Simulation summary

PET-OMAD-S (machine-learned potential) run on Se2Sr3Te (P-3m1) finished: Hill-averaged shear modulus GH = 25.61 GPa, Hill-averaged Young's modulus = 63.47 GPa, c11 = 73.32 GPa, c12 = 21.76 GPa, c13 = 27.72 GPa, c33 = 63.78 GPa
vdW-DF-cx run on NbRh intermetallic (P4/mmm), +3.6% shear strain between [100] and [001] finished: lowest optical-branch frequency at the BZ center (negative for an imaginary mode) = 146.8 1/cm